Simulation summary

According to r2SCAN meta-GGA, SrAuCuSi2 (space group I-4m2) (+1.6% uniaxial strain along [001], other dimensions held) has a lowest optical phonon at the zone centre (negative if imaginary) of 70.64 cm⁻¹. According to r2SCAN meta-GGA, Sc₂Se₂Te (space group Immm, #71) has a formation energy of -1.78 eV per atom. At the HSE06 hybrid DFT level, Cd3HgSeTe3 (space group R3m) shows a lowest optical phonon at the zone centre (negative if imaginary) of 22.17 cm⁻¹. At the GW (G0W0@HSE06) level, ZnGa₂SiN₄ (space group I4̄2m, #121) shows a theoretical band gap of 4.48 eV.